compound  space group  case  functional  remark  mean density of states in a window of roughly ±0.4 eV centred on EF [states/eV per atom]
C5Ti8  #166  N_{i}^{×} center, cell size N_atoms = 26  PBE  doubtful: the average over energy may be far from the value at the Fermi level itself, and can even change the other way  0.460